When HgTe in P3221 (+1.2% shear strain between [11-20] and [0001]) is calculated with GGA-PBEsol, the calculated band gap is 0.35 eV. Measurements on unstrained HgTe (phase not stated) find a band gap of 0.0 eV (zero-gap material).
We ran GGA-PBEsol on CdSbO2Cl in P2_1/m and found that its calculated band gap is 2.50 eV.
We ran r²SCAN on NaPS in P2_1/m (remark: doubtful) and found that its calculated band gap is 0.48 eV.
When InTaSe4 in P2/c is calculated with HSE (remark: doubtful), the calculated band gap is 0.23 eV.
When BeZnSe2 in P-4m2 is calculated with HSE, the calculated band gap is 3.53 eV.
When CaGeF6 in Fm-3m (P = 4 GPa) is calculated with HSE, the calculated band gap is 9.13 eV.
When BeHF in I2_12_12_1 ((100) plane strained biaxially by -3%, remaining dimensions unchanged) is calculated with r2SCANh, the calculated band gap is 8.04 eV.
We ran GGA-PBEsol on NbAg4 in I4/m ((001) in-plane biaxial strain of -1%) and found that its calculated band gap is 0.00 eV.
When SrAs2Sc2O7 in R32 is calculated with HSE, the calculated band gap is 5.33 eV.
When ZnTiIrGa in F-43m is calculated with HSE, the calculated band gap is 0.69 eV.
We ran rev-vdW-DF2 on BaNiGa2 in R-3m and found that its calculated band gap is 0.00 eV.
We ran HSEsol on La2CaSnO6 in R-3 and found that its calculated band gap is 5.65 eV.
We ran LDA on BaMg2PtSi in I4mm and found that its calculated band gap is 0.00 eV.
We ran LDA (VWN) on Al3BSb4 in Amm2 and found that its calculated band gap is 0.00 eV.
We ran GGA-PBEsol on Pd3PtNi4Ge2Si2 in I4mm and found that its calculated band gap is 0.00 eV.
When Fe2As2O7 in C2/m is calculated with HSE (remark: doubtful: it relaxed to a cell whose proportions differ from the given one's by over 8%), the calculated band gap is 2.08 eV.
We ran HSE03 on 4Hb-TaS2 ((11-20) in-plane biaxial strain of -0.75%) and found that its calculated band gap is 0.00 eV.
We ran HSE on Zn3Hg3SeTe5 in Pmm2 and found that its calculated band gap is 0.77 eV.
When MnCo in Pmma is calculated with PBEsol+DMFT, the calculated band gap is 0.00 eV.
When MoAu in P21/m is calculated with GGA-PBEsol, the calculated band gap is 0.00 eV.
When ordered Cd0.5Hg0.5Te in Pmc2_1 is calculated with sX-LDA, the calculated band gap is 0.49 eV.
When zinc-blende GaSb in F-43m (-1.2% biaxial strain in the (111) plane) is calculated with sX-LDA, the calculated band gap is 0.50 eV. When unstrained GaSb (cubic, F-43m) is measured, the band gap is 0.72 eV (300 K).
When NaAg3Cl2I2 in C2 is calculated with WC, the calculated band gap is 1.63 eV.
When AuCu4In in F-43m is calculated with TM, the calculated band gap is 0.00 eV.